Relaxed structures from a DFT study of these cases:
- a 2-atom Re cluster on bare MgO(100)
- a single Re adatom on bare MgO(100)
- a 3-atom Re cluster on bare MgO(100)
- a 4-atom Re cluster on bare MgO(100)
- a 5-atom Re cluster on bare MgO(100)
- a 6-atom Re cluster on bare MgO(100)

They can include metastable forms and reference structures, such as a clean host or a free molecule. Learned potentials proposed many of the starting structures, and made any amorphous part.

A slab (Mg48O48Re5, net moment 1 μB), relaxed in PBEsol with the first 32 atoms held:
101
Lattice="11.8655 0 0 0 11.8655 0 0 0 22.7" pbc="T T F"
O 1.465 1.476 2
O 4.431 1.476 2
O 7.398 1.476 2
O 10.364 1.476 2
Mg 2.948 2.96 2.04
Mg 5.915 2.96 2.04
Mg 8.881 2.96 2.04
Mg 11.847 2.96 2.04
O 1.465 4.443 2
O 4.431 4.443 2
O 7.398 4.443 2
O 10.364 4.443 2
Mg 2.948 5.926 2.04
Mg 5.915 5.926 2.04
Mg 8.881 5.926 2.04
Mg 11.847 5.926 2.04
O 1.465 7.409 2
O 4.431 7.409 2
O 7.398 7.409 2
O 10.364 7.409 2
Mg 2.948 8.892 2.04
Mg 5.915 8.892 2.04
Mg 8.881 8.892 2.04
Mg 11.847 8.892 2.04
O 1.465 10.376 2
O 4.431 10.376 2
O 7.398 10.376 2
O 10.364 10.376 2
Mg 2.948 11.859 2.04
Mg 5.915 11.859 2.04
Mg 8.881 11.859 2.04
Mg 11.847 11.859 2.04
Mg 1.501 1.494 4.133
Mg 4.428 1.474 4.143
Mg 7.385 1.481 4.13
Mg 10.347 1.497 4.115
O 2.945 2.961 4.142
O 5.92 2.97 4.116
O 8.883 2.959 4.135
Mg 1.474 4.445 4.144
Mg 4.431 4.443 4.132
Mg 7.387 4.451 4.123
Mg 10.362 4.45 4.135
O 2.952 5.926 4.123
O 5.914 5.926 4.122
O 8.876 5.926 4.123
O 11.843 5.926 4.128
Mg 1.473 7.406 4.144
Mg 4.432 7.407 4.131
Mg 7.387 7.401 4.123
Mg 10.362 7.402 4.136
O 2.945 8.89 4.141
O 5.921 8.882 4.116
O 8.884 8.894 4.136
Mg 1.501 10.359 4.132
Mg 4.429 10.378 4.142
Mg 7.385 10.371 4.13
Mg 10.347 10.356 4.116
O 5.924 11.859 4.118
O 11.841 2.942 4.164
O 11.842 8.912 4.167
O 2.928 11.858 4.169
O 8.901 11.858 4.158
O 11.845 11.857 4.165
Mg 11.862 11.86 6.138
O 4.484 1.508 6.206
O 7.384 1.492 6.243
Mg 5.913 2.968 6.223
Mg 8.815 3.014 6.227
O 1.474 4.471 6.245
Mg 2.953 5.925 6.234
Mg 5.908 5.925 6.228
Mg 8.869 5.926 6.228
Mg 11.851 5.926 6.237
O 1.475 7.382 6.246
Mg 8.816 8.839 6.229
Mg 5.914 8.884 6.223
O 4.485 10.343 6.203
O 7.386 10.361 6.244
Mg 5.924 11.859 6.23
O 10.286 1.524 6.31
O 1.485 1.566 6.302
Mg 3.009 3.006 6.307
Mg 11.843 3.084 6.305
O 4.445 4.458 6.257
O 7.385 4.456 6.253
O 10.34 4.461 6.252
O 4.446 7.392 6.255
O 7.385 7.396 6.254
O 10.34 7.391 6.253
Mg 3.013 8.843 6.295
Mg 11.842 8.769 6.308
O 1.492 10.281 6.309
O 10.284 10.331 6.32
Mg 8.768 11.86 6.282
Mg 3.158 11.859 6.481
Re 10.692 1.139 8.346
Re 1.189 1.176 8.336
Re 1.199 10.681 8.328
Re 10.696 10.719 8.356
Re 2.887 0.006 9.382

A slab (Mg48O48Re5, net moment 1 μB), relaxed in rev-vdW-DF2 with the first 32 atoms held:
101
Lattice="11.8655 0 0 0 11.8655 0 0 0 22.7" pbc="T T F"
O 1.465 1.476 2
O 4.431 1.476 2
O 7.398 1.476 2
O 10.364 1.476 2
Mg 2.948 2.96 2.04
Mg 5.915 2.96 2.04
Mg 8.881 2.96 2.04
Mg 11.847 2.96 2.04
O 1.465 4.443 2
O 4.431 4.443 2
O 7.398 4.443 2
O 10.364 4.443 2
Mg 2.948 5.926 2.04
Mg 5.915 5.926 2.04
Mg 8.881 5.926 2.04
Mg 11.847 5.926 2.04
O 1.465 7.409 2
O 4.431 7.409 2
O 7.398 7.409 2
O 10.364 7.409 2
Mg 2.948 8.892 2.04
Mg 5.915 8.892 2.04
Mg 8.881 8.892 2.04
Mg 11.847 8.892 2.04
O 1.465 10.376 2
O 4.431 10.376 2
O 7.398 10.376 2
O 10.364 10.376 2
Mg 2.948 11.859 2.04
Mg 5.915 11.859 2.04
Mg 8.881 11.859 2.04
Mg 11.847 11.859 2.04
Mg 1.499 1.491 4.15
Mg 7.385 1.481 4.146
Mg 10.348 1.495 4.129
O 5.92 2.969 4.134
Mg 4.431 4.443 4.148
Mg 7.388 4.45 4.139
O 2.952 5.926 4.141
O 5.915 5.926 4.14
O 8.877 5.926 4.141
O 11.843 5.926 4.145
Mg 4.433 7.407 4.146
Mg 7.388 7.402 4.139
O 5.921 8.883 4.134
Mg 1.499 10.361 4.149
Mg 7.386 10.371 4.147
Mg 10.349 10.357 4.129
O 5.924 11.859 4.135
Mg 4.427 1.474 4.161
O 11.842 2.941 4.18
O 2.945 2.961 4.157
O 8.883 2.958 4.151
Mg 1.474 4.445 4.16
Mg 10.362 4.45 4.152
Mg 1.473 7.406 4.16
Mg 10.362 7.402 4.153
O 2.944 8.89 4.156
O 8.885 8.895 4.152
O 11.842 8.912 4.183
Mg 4.428 10.379 4.16
O 2.927 11.858 4.18
O 8.901 11.858 4.173
O 11.844 11.857 4.188
O 4.478 1.505 6.239
O 4.479 10.346 6.235
Mg 11.85 11.862 6.18
O 7.387 1.49 6.273
O 10.294 1.517 6.343
O 1.485 1.559 6.342
Mg 3.007 3.006 6.336
Mg 5.913 2.967 6.261
Mg 8.82 3.009 6.262
Mg 11.842 3.075 6.337
O 1.474 4.467 6.274
O 4.444 4.457 6.286
O 7.387 4.454 6.283
O 10.342 4.458 6.282
Mg 2.953 5.925 6.272
Mg 5.909 5.926 6.266
Mg 8.87 5.926 6.266
Mg 11.851 5.926 6.275
O 1.475 7.386 6.276
O 4.445 7.394 6.285
O 7.387 7.398 6.283
O 10.342 7.394 6.283
Mg 3.012 8.843 6.325
Mg 8.82 8.843 6.263
Mg 11.841 8.777 6.341
Mg 5.914 8.885 6.261
O 1.492 10.29 6.348
O 7.388 10.363 6.275
Mg 5.923 11.858 6.267
Mg 8.776 11.86 6.311
O 10.291 10.337 6.355
Mg 3.147 11.86 6.515
Re 10.69 1.145 8.427
Re 1.197 1.183 8.408
Re 1.207 10.675 8.397
Re 10.693 10.715 8.437
Re 2.906 0.004 9.457

A slab (Mg48O48Re5, net moment 3 μB), relaxed in PBEsol with the first 32 atoms held:
101
Lattice="11.8655 0 0 0 11.8655 0 0 0 22.7" pbc="T T F"
O 1.465 1.476 2
O 4.431 1.476 2
O 7.398 1.476 2
O 10.364 1.476 2
Mg 2.948 2.96 2.04
Mg 5.915 2.96 2.04
Mg 8.881 2.96 2.04
Mg 11.847 2.96 2.04
O 1.465 4.443 2
O 4.431 4.443 2
O 7.398 4.443 2
O 10.364 4.443 2
Mg 2.948 5.926 2.04
Mg 5.915 5.926 2.04
Mg 8.881 5.926 2.04
Mg 11.847 5.926 2.04
O 1.465 7.409 2
O 4.431 7.409 2
O 7.398 7.409 2
O 10.364 7.409 2
Mg 2.948 8.892 2.04
Mg 5.915 8.892 2.04
Mg 8.881 8.892 2.04
Mg 11.847 8.892 2.04
O 1.465 10.376 2
O 4.431 10.376 2
O 7.398 10.376 2
O 10.364 10.376 2
Mg 2.948 11.859 2.04
Mg 5.915 11.859 2.04
Mg 8.881 11.859 2.04
Mg 11.847 11.859 2.04
Mg 1.469 1.481 4.136
Mg 4.425 1.478 4.139
Mg 7.378 1.496 4.132
Mg 10.385 1.492 4.133
O 2.947 2.966 4.123
O 5.909 2.965 4.128
O 11.846 2.959 4.136
Mg 1.465 4.447 4.129
Mg 7.397 4.449 4.139
Mg 10.368 4.446 4.138
Mg 4.418 4.456 4.117
O 2.947 5.927 4.12
O 5.908 5.927 4.123
O 8.879 5.924 4.124
O 11.852 5.925 4.121
Mg 1.47 7.404 4.124
Mg 4.427 7.409 4.129
Mg 7.393 7.405 4.136
Mg 10.368 7.403 4.136
O 2.949 8.888 4.121
O 5.916 8.893 4.136
O 11.852 8.888 4.131
Mg 1.471 10.371 4.136
Mg 4.428 10.372 4.138
Mg 7.383 10.355 4.133
Mg 10.389 10.351 4.116
O 2.95 11.861 4.124
O 8.878 2.939 4.171
O 8.883 8.903 4.151
O 5.935 11.862 4.171
O 8.876 11.864 4.181
O 11.836 11.857 4.151
O 1.49 1.493 6.25
Mg 2.937 2.968 6.228
Mg 5.825 3.049 6.211
O 10.379 4.467 6.238
Mg 2.943 5.931 6.226
Mg 5.906 5.938 6.229
Mg 8.88 5.925 6.234
Mg 11.852 5.925 6.231
O 1.481 7.393 6.247
O 7.381 7.384 6.25
O 10.374 7.385 6.237
Mg 2.949 8.888 6.23
O 10.422 10.317 6.249
O 1.489 10.365 6.237
O 4.407 10.361 6.238
Mg 8.934 11.805 6.185
Mg 2.949 11.86 6.233
Mg 0.099 0.004 6.298
O 4.403 1.497 6.251
O 10.452 1.491 6.295
O 7.259 1.615 6.324
Mg 0.025 3.007 6.265
Mg 8.9 3.073 6.329
O 1.472 4.454 6.256
O 4.407 4.467 6.25
O 7.378 4.471 6.251
O 4.42 7.402 6.256
Mg 0.044 8.83 6.255
Mg 5.867 8.849 6.265
Mg 8.87 8.775 6.298
O 7.383 10.288 6.295
Mg 5.801 11.839 6.329
Re 7.725 1.149 8.248
Re 10.224 10.516 8.369
Re 9.987 1.206 8.453
Re 7.668 10.752 8.453
Re 9.326 11.413 10.172

A slab (Mg48O48Re5, net moment 3 μB), relaxed in rev-vdW-DF2 with the first 32 atoms held:
101
Lattice="11.8655 0 0 0 11.8655 0 0 0 22.7" pbc="T T F"
O 1.465 1.476 2
O 4.431 1.476 2
O 7.398 1.476 2
O 10.364 1.476 2
Mg 2.948 2.96 2.04
Mg 5.915 2.96 2.04
Mg 8.881 2.96 2.04
Mg 11.847 2.96 2.04
O 1.465 4.443 2
O 4.431 4.443 2
O 7.398 4.443 2
O 10.364 4.443 2
Mg 2.948 5.926 2.04
Mg 5.915 5.926 2.04
Mg 8.881 5.926 2.04
Mg 11.847 5.926 2.04
O 1.465 7.409 2
O 4.431 7.409 2
O 7.398 7.409 2
O 10.364 7.409 2
Mg 2.948 8.892 2.04
Mg 5.915 8.892 2.04
Mg 8.881 8.892 2.04
Mg 11.847 8.892 2.04
O 1.465 10.376 2
O 4.431 10.376 2
O 7.398 10.376 2
O 10.364 10.376 2
Mg 2.948 11.859 2.04
Mg 5.915 11.859 2.04
Mg 8.881 11.859 2.04
Mg 11.847 11.859 2.04
Mg 7.38 1.494 4.147
Mg 10.383 1.491 4.148
O 2.948 2.965 4.142
O 5.911 2.964 4.145
Mg 1.466 4.447 4.145
Mg 4.42 4.454 4.134
O 2.948 5.926 4.138
O 5.909 5.926 4.142
O 8.878 5.925 4.142
O 11.852 5.925 4.138
Mg 1.47 7.404 4.14
Mg 4.427 7.408 4.145
O 2.949 8.888 4.138
O 11.85 8.889 4.147
Mg 7.383 10.357 4.148
Mg 10.385 10.354 4.135
O 2.95 11.861 4.142
Mg 1.469 1.481 4.152
Mg 4.426 1.477 4.155
O 8.879 2.941 4.185
O 11.847 2.959 4.152
Mg 7.397 4.448 4.155
Mg 10.368 4.446 4.154
Mg 7.393 7.405 4.152
Mg 10.368 7.403 4.152
O 5.916 8.893 4.152
O 8.882 8.903 4.167
Mg 1.471 10.372 4.151
Mg 4.428 10.372 4.154
O 5.933 11.861 4.185
O 8.877 11.863 4.201
O 11.836 11.858 4.167
Mg 5.833 3.041 6.249
Mg 8.927 11.813 6.224
Mg 0.091 0.005 6.327
O 1.488 1.491 6.28
O 4.409 1.494 6.281
O 10.441 1.492 6.326
Mg 0.024 3.006 6.3
Mg 2.938 2.967 6.267
O 1.472 4.453 6.286
O 4.41 4.464 6.28
O 7.38 4.465 6.281
O 10.379 4.466 6.267
Mg 2.944 5.93 6.264
Mg 5.907 5.936 6.267
Mg 8.881 5.926 6.271
Mg 11.851 5.926 6.268
O 1.479 7.395 6.276
O 4.421 7.402 6.286
O 7.383 7.386 6.28
O 10.373 7.39 6.266
Mg 0.041 8.833 6.285
Mg 8.869 8.783 6.327
Mg 2.948 8.888 6.268
Mg 5.868 8.85 6.3
O 7.382 10.299 6.326
O 10.415 10.325 6.289
O 1.484 10.366 6.266
O 4.409 10.361 6.267
Mg 2.948 11.859 6.27
O 7.279 1.595 6.351
Mg 8.902 3.068 6.357
Mg 5.806 11.837 6.357
Re 7.717 1.157 8.317
Re 10.229 10.51 8.448
Re 9.988 1.214 8.535
Re 7.66 10.752 8.535
Re 9.335 11.404 10.264

A slab (Mg48O48Re6), relaxed in r2SCAN+rVV10 with the first 32 atoms held:
102
Lattice="11.8655 0 0 0 11.8655 0 0 0 22.7" pbc="T T F"
O 1.465 1.476 2
O 4.431 1.476 2
O 7.398 1.476 2
O 10.364 1.476 2
Mg 2.948 2.96 2.04
Mg 5.915 2.96 2.04
Mg 8.881 2.96 2.04
Mg 11.847 2.96 2.04
O 1.465 4.443 2
O 4.431 4.443 2
O 7.398 4.443 2
O 10.364 4.443 2
Mg 2.948 5.926 2.04
Mg 5.915 5.926 2.04
Mg 8.881 5.926 2.04
Mg 11.847 5.926 2.04
O 1.465 7.409 2
O 4.431 7.409 2
O 7.398 7.409 2
O 10.364 7.409 2
Mg 2.948 8.892 2.04
Mg 5.915 8.892 2.04
Mg 8.881 8.892 2.04
Mg 11.847 8.892 2.04
O 1.465 10.376 2
O 4.431 10.376 2
O 7.398 10.376 2
O 10.364 10.376 2
Mg 2.948 11.859 2.04
Mg 5.915 11.859 2.04
Mg 8.881 11.859 2.04
Mg 11.847 11.859 2.04
Mg 1.465 1.527 4.069
Mg 4.454 1.5 4.109
Mg 10.341 1.5 4.109
O 2.962 2.955 4.127
O 5.915 2.95 4.137
O 8.881 2.95 4.137
O 11.834 2.955 4.127
Mg 4.434 4.446 4.128
Mg 7.398 4.44 4.129
Mg 10.361 4.445 4.128
Mg 1.465 4.454 4.125
O 2.955 5.931 4.106
O 5.919 5.924 4.113
O 8.876 5.924 4.114
O 11.841 5.931 4.106
Mg 1.465 7.403 4.124
Mg 4.432 7.402 4.126
Mg 7.398 7.397 4.118
Mg 10.363 7.402 4.127
O 2.957 8.905 4.134
O 5.915 8.895 4.13
O 8.881 8.895 4.131
O 11.839 8.905 4.134
Mg 1.465 10.343 4.074
Mg 4.453 10.352 4.106
Mg 7.398 10.377 4.149
Mg 10.343 10.352 4.106
O 2.966 11.859 4.101
O 11.829 11.859 4.102
Mg 7.398 1.474 4.157
O 5.899 11.853 4.16
O 8.897 11.853 4.16
Mg 2.975 0.003 6.07
Mg 11.821 0.003 6.071
O 1.464 1.522 6.09
O 1.466 10.396 6.119
O 7.398 1.48 6.248
O 1.465 4.493 6.186
O 4.446 4.46 6.219
O 7.398 4.451 6.239
O 10.349 4.46 6.219
Mg 2.95 5.931 6.21
Mg 5.914 5.918 6.215
Mg 8.881 5.918 6.215
Mg 11.845 5.931 6.211
O 1.465 7.391 6.196
O 4.445 7.393 6.225
O 7.398 7.39 6.232
O 10.35 7.393 6.225
Mg 5.947 8.84 6.235
Mg 8.849 8.84 6.236
O 7.398 10.352 6.249
O 4.463 1.486 6.311
O 10.333 1.485 6.312
Mg 5.941 2.993 6.274
Mg 8.854 2.993 6.275
Mg 2.949 3.078 6.313
Mg 11.846 3.077 6.314
Mg 2.943 8.797 6.302
Mg 11.852 8.797 6.302
O 4.467 10.323 6.317
O 10.329 10.323 6.32
Mg 5.973 11.851 6.33
Mg 8.822 11.851 6.329
Re 1.466 1.252 8.123
Re 1.466 10.786 8.155
Re 3.849 1.093 8.404
Re 10.95 1.093 8.408
Re 3.857 10.649 8.413
Re 10.941 10.649 8.417

A slab (Mg48O48Re6), relaxed in r2SCAN+rVV10 with the first 32 atoms held:
102
Lattice="11.8655 0 0 0 11.8655 0 0 0 22.7" pbc="T T F"
O 1.465 1.476 2
O 4.431 1.476 2
O 7.398 1.476 2
O 10.364 1.476 2
Mg 2.948 2.96 2.04
Mg 5.915 2.96 2.04
Mg 8.881 2.96 2.04
Mg 11.847 2.96 2.04
O 1.465 4.443 2
O 4.431 4.443 2
O 7.398 4.443 2
O 10.364 4.443 2
Mg 2.948 5.926 2.04
Mg 5.915 5.926 2.04
Mg 8.881 5.926 2.04
Mg 11.847 5.926 2.04
O 1.465 7.409 2
O 4.431 7.409 2
O 7.398 7.409 2
O 10.364 7.409 2
Mg 2.948 8.892 2.04
Mg 5.915 8.892 2.04
Mg 8.881 8.892 2.04
Mg 11.847 8.892 2.04
O 1.465 10.376 2
O 4.431 10.376 2
O 7.398 10.376 2
O 10.364 10.376 2
Mg 2.948 11.859 2.04
Mg 5.915 11.859 2.04
Mg 8.881 11.859 2.04
Mg 11.847 11.859 2.04
O 8.886 0.001 4.138
O 11.841 0.01 4.136
Mg 1.458 1.475 4.144
Mg 4.406 1.503 4.102
Mg 7.411 1.499 4.089
Mg 10.373 1.483 4.107
O 8.893 2.948 4.141
O 2.942 2.959 4.13
O 5.905 2.952 4.132
O 11.835 2.951 4.14
Mg 1.461 4.45 4.12
Mg 10.367 4.449 4.127
Mg 4.426 4.453 4.124
Mg 7.396 4.455 4.121
O 2.943 5.927 4.112
O 5.91 5.931 4.11
O 8.887 5.923 4.108
O 11.85 5.921 4.112
Mg 1.464 7.405 4.117
Mg 4.43 7.408 4.128
Mg 7.405 7.409 4.131
Mg 10.367 7.406 4.118
O 2.952 8.898 4.13
O 5.908 8.908 4.144
O 8.882 8.889 4.116
O 11.863 8.882 4.102
Mg 7.416 10.34 4.092
Mg 1.464 10.375 4.137
Mg 4.408 10.352 4.105
Mg 10.386 10.353 4.105
O 5.902 11.854 4.111
O 2.963 11.862 4.153
O 7.386 1.5 6.131
O 10.416 10.338 6.134
Mg 5.884 11.859 6.067
O 1.446 1.487 6.24
Mg 0.007 2.995 6.247
Mg 2.903 3.01 6.24
O 1.459 4.458 6.234
O 4.412 4.467 6.219
O 7.395 4.48 6.19
O 10.375 4.455 6.226
Mg 2.945 5.933 6.211
Mg 5.915 5.933 6.212
Mg 8.884 5.937 6.212
Mg 11.847 5.933 6.212
O 1.46 7.399 6.228
O 4.418 7.396 6.223
O 7.413 7.389 6.211
O 10.382 7.392 6.224
Mg 11.855 8.877 6.21
O 7.431 10.325 6.186
O 1.463 10.361 6.234
Mg 9.001 11.766 6.205
Mg 2.861 0 6.31
O 4.378 1.528 6.286
Mg 5.906 3.079 6.284
Mg 8.873 3.068 6.277
Mg 5.917 8.781 6.307
Mg 8.946 8.833 6.294
Mg 2.906 8.85 6.251
O 4.381 10.352 6.295
Mg 0.01 11.816 6.285
O 10.392 1.491 6.417
Re 7.319 1.189 8.137
Re 7.255 10.728 8.204
Re 4.918 1.191 8.347
Re 4.884 10.748 8.369
Re 9.694 1.354 8.541
Re 9.407 11.069 9.273

A slab (Mg48O48Re6, net moment 2 μB), relaxed in r2SCAN+rVV10 with the first 32 atoms held:
102
Lattice="11.8655 0 0 0 11.8655 0 0 0 22.7" pbc="T T F"
O 1.465 1.476 2
O 4.431 1.476 2
O 7.398 1.476 2
O 10.364 1.476 2
Mg 2.948 2.96 2.04
Mg 5.915 2.96 2.04
Mg 8.881 2.96 2.04
Mg 11.847 2.96 2.04
O 1.465 4.443 2
O 4.431 4.443 2
O 7.398 4.443 2
O 10.364 4.443 2
Mg 2.948 5.926 2.04
Mg 5.915 5.926 2.04
Mg 8.881 5.926 2.04
Mg 11.847 5.926 2.04
O 1.465 7.409 2
O 4.431 7.409 2
O 7.398 7.409 2
O 10.364 7.409 2
Mg 2.948 8.892 2.04
Mg 5.915 8.892 2.04
Mg 8.881 8.892 2.04
Mg 11.847 8.892 2.04
O 1.465 10.376 2
O 4.431 10.376 2
O 7.398 10.376 2
O 10.364 10.376 2
Mg 2.948 11.859 2.04
Mg 5.915 11.859 2.04
Mg 8.881 11.859 2.04
Mg 11.847 11.859 2.04
Mg 1.472 1.488 4.123
Mg 4.439 1.488 4.111
Mg 7.39 1.488 4.11
Mg 10.357 1.489 4.123
O 2.957 2.963 4.107
O 5.915 2.964 4.11
O 8.873 2.964 4.107
O 11.847 2.96 4.109
Mg 1.468 4.443 4.113
Mg 4.433 4.443 4.113
Mg 7.396 4.443 4.113
Mg 10.361 4.443 4.114
O 2.956 5.922 4.107
O 5.915 5.921 4.11
O 8.873 5.922 4.108
O 11.847 5.926 4.11
Mg 1.473 7.397 4.123
Mg 4.439 7.397 4.111
Mg 7.39 7.397 4.111
Mg 10.356 7.397 4.124
O 2.944 8.899 4.13
O 5.915 8.887 4.11
O 8.885 8.897 4.129
Mg 1.472 10.376 4.131
Mg 4.437 10.376 4.122
Mg 7.392 10.376 4.122
Mg 10.356 10.376 4.134
O 2.944 11.852 4.131
O 5.914 11.864 4.111
O 8.884 11.854 4.13
O 11.848 8.921 4.202
O 11.848 11.83 4.2
Mg 3.037 0.068 6.213
Mg 8.791 0.068 6.212
O 1.499 1.521 6.185
O 4.453 1.496 6.223
O 7.376 1.496 6.222
O 10.331 1.522 6.189
Mg 2.954 2.979 6.204
Mg 5.914 2.968 6.201
Mg 8.875 2.98 6.203
Mg 11.848 3.001 6.214
O 1.468 4.443 6.221
O 4.433 4.443 6.229
O 7.396 4.443 6.229
O 10.362 4.443 6.222
Mg 2.954 5.906 6.205
Mg 5.915 5.917 6.201
Mg 8.875 5.906 6.206
Mg 11.849 5.884 6.214
O 1.5 7.365 6.187
O 4.454 7.39 6.221
O 7.376 7.39 6.221
O 10.331 7.364 6.191
Mg 3.038 8.818 6.211
Mg 8.791 8.819 6.211
Mg 5.915 8.893 6.204
O 4.458 10.375 6.222
O 7.371 10.375 6.221
Mg 5.915 11.857 6.204
Mg 11.847 0.213 6.317
Mg 11.847 8.673 6.316
O 1.667 10.375 6.382
O 10.162 10.377 6.366
Re 1.166 10.377 8.337
Re 10.637 10.377 8.334
Re 11.834 0.213 9.592
Re 11.831 8.682 9.599
Re 1.138 10.381 10.824
Re 10.611 10.382 10.816

A slab (Mg48O48Re6), relaxed in PBEsol with the first 32 atoms held:
102
Lattice="11.8655 0 0 0 11.8655 0 0 0 22.7" pbc="T T F"
O 1.465 1.476 2
O 4.431 1.476 2
O 7.398 1.476 2
O 10.364 1.476 2
Mg 2.948 2.96 2.04
Mg 5.915 2.96 2.04
Mg 8.881 2.96 2.04
Mg 11.847 2.96 2.04
O 1.465 4.443 2
O 4.431 4.443 2
O 7.398 4.443 2
O 10.364 4.443 2
Mg 2.948 5.926 2.04
Mg 5.915 5.926 2.04
Mg 8.881 5.926 2.04
Mg 11.847 5.926 2.04
O 1.465 7.409 2
O 4.431 7.409 2
O 7.398 7.409 2
O 10.364 7.409 2
Mg 2.948 8.892 2.04
Mg 5.915 8.892 2.04
Mg 8.881 8.892 2.04
Mg 11.847 8.892 2.04
O 1.465 10.376 2
O 4.431 10.376 2
O 7.398 10.376 2
O 10.364 10.376 2
Mg 2.948 11.859 2.04
Mg 5.915 11.859 2.04
Mg 8.881 11.859 2.04
Mg 11.847 11.859 2.04
Mg 1.465 1.526 4.08
Mg 4.455 1.501 4.121
Mg 10.341 1.501 4.121
O 2.963 2.954 4.143
O 11.833 2.954 4.143
Mg 4.434 4.445 4.143
Mg 7.398 4.44 4.143
Mg 10.362 4.445 4.144
Mg 1.465 4.452 4.141
O 2.954 5.931 4.119
O 5.919 5.925 4.126
O 8.876 5.925 4.126
O 11.841 5.931 4.119
Mg 1.465 7.404 4.141
Mg 4.431 7.402 4.141
Mg 7.398 7.398 4.133
Mg 10.364 7.402 4.142
O 2.958 8.905 4.149
O 5.915 8.895 4.146
O 8.881 8.895 4.146
O 11.838 8.905 4.149
Mg 1.465 10.342 4.085
Mg 4.453 10.351 4.117
Mg 10.342 10.351 4.117
O 2.968 11.859 4.112
O 11.828 11.859 4.112
Mg 7.398 1.474 4.174
O 5.915 2.951 4.152
O 8.881 2.95 4.152
Mg 7.398 10.377 4.165
O 5.898 11.854 4.176
O 8.898 11.854 4.177
Mg 2.974 0.001 6.089
Mg 11.821 0.001 6.089
O 1.465 1.519 6.109
O 1.465 10.396 6.141
O 1.465 4.497 6.216
O 4.447 4.461 6.248
O 10.348 4.461 6.249
Mg 2.951 5.932 6.235
Mg 5.914 5.919 6.24
Mg 8.881 5.918 6.24
Mg 11.844 5.931 6.235
O 1.465 7.388 6.226
O 4.472 1.487 6.349
O 7.398 1.482 6.28
O 10.324 1.487 6.349
Mg 5.943 2.996 6.304
Mg 8.853 2.995 6.305
O 7.398 4.454 6.269
O 4.446 7.392 6.255
O 7.398 7.388 6.262
O 10.35 7.392 6.255
Mg 2.942 8.798 6.34
Mg 5.947 8.838 6.265
Mg 8.848 8.838 6.266
Mg 11.853 8.798 6.34
O 7.398 10.35 6.279
Mg 2.948 3.078 6.353
Mg 11.848 3.077 6.353
O 4.474 10.323 6.356
O 10.322 10.323 6.357
Mg 5.975 11.85 6.361
Mg 8.82 11.85 6.361
Re 1.465 1.248 8.142
Re 1.465 10.797 8.179
Re 3.853 1.082 8.405
Re 10.943 1.082 8.406
Re 3.861 10.669 8.422
Re 10.936 10.669 8.422

A slab (Mg48O48Re6), relaxed in rev-vdW-DF2 with the first 32 atoms held:
102
Lattice="11.8655 0 0 0 11.8655 0 0 0 22.7" pbc="T T F"
O 1.465 1.476 2
O 4.431 1.476 2
O 7.398 1.476 2
O 10.364 1.476 2
Mg 2.948 2.96 2.04
Mg 5.915 2.96 2.04
Mg 8.881 2.96 2.04
Mg 11.847 2.96 2.04
O 1.465 4.443 2
O 4.431 4.443 2
O 7.398 4.443 2
O 10.364 4.443 2
Mg 2.948 5.926 2.04
Mg 5.915 5.926 2.04
Mg 8.881 5.926 2.04
Mg 11.847 5.926 2.04
O 1.465 7.409 2
O 4.431 7.409 2
O 7.398 7.409 2
O 10.364 7.409 2
Mg 2.948 8.892 2.04
Mg 5.915 8.892 2.04
Mg 8.881 8.892 2.04
Mg 11.847 8.892 2.04
O 1.465 10.376 2
O 4.431 10.376 2
O 7.398 10.376 2
O 10.364 10.376 2
Mg 2.948 11.859 2.04
Mg 5.915 11.859 2.04
Mg 8.881 11.859 2.04
Mg 11.847 11.859 2.04
Mg 1.465 1.524 4.102
Mg 4.453 1.5 4.134
Mg 10.342 1.5 4.134
O 2.954 5.931 4.137
O 5.919 5.925 4.144
O 8.877 5.925 4.144
O 11.842 5.931 4.137
Mg 7.398 7.398 4.148
Mg 1.465 10.343 4.106
Mg 4.452 10.352 4.13
Mg 10.343 10.352 4.131
O 2.965 11.859 4.137
O 11.83 11.859 4.137
Mg 7.398 1.474 4.189
O 2.962 2.953 4.157
O 5.915 2.951 4.166
O 8.881 2.951 4.167
O 11.834 2.953 4.157
Mg 4.433 4.445 4.16
Mg 7.398 4.441 4.158
Mg 10.363 4.445 4.16
Mg 1.465 4.451 4.159
Mg 1.465 7.405 4.158
Mg 4.431 7.403 4.158
Mg 10.365 7.403 4.158
O 2.957 8.906 4.163
O 5.915 8.895 4.161
O 8.88 8.895 4.161
O 11.838 8.906 4.163
Mg 7.398 10.377 4.18
O 5.899 11.854 4.188
O 8.897 11.854 4.189
Mg 11.82 -0.001 6.132
Mg 2.975 11.864 6.13
O 1.465 1.512 6.154
O 1.465 4.49 6.246
O 1.465 10.394 6.185
O 7.398 1.481 6.308
Mg 5.943 2.995 6.336
Mg 8.853 2.994 6.336
O 4.446 4.458 6.279
O 7.398 4.453 6.298
O 10.349 4.458 6.279
Mg 2.951 5.931 6.272
Mg 5.915 5.92 6.277
Mg 8.881 5.92 6.277
Mg 11.844 5.931 6.272
O 1.465 7.393 6.257
O 4.445 7.394 6.284
O 7.398 7.39 6.291
O 10.351 7.394 6.284
Mg 5.947 8.841 6.297
Mg 8.849 8.841 6.298
O 7.398 10.352 6.305
O 4.472 1.486 6.379
O 10.324 1.487 6.38
Mg 2.948 3.071 6.388
Mg 11.847 3.071 6.39
Mg 2.944 8.803 6.376
Mg 11.851 8.803 6.376
O 4.471 10.328 6.381
O 10.324 10.328 6.383
Mg 8.823 11.85 6.387
Mg 5.973 11.85 6.389
Re 1.466 1.247 8.212
Re 1.466 10.785 8.25
Re 3.868 1.092 8.48
Re 10.929 1.092 8.482
Re 3.873 10.666 8.5
Re 10.925 10.667 8.503
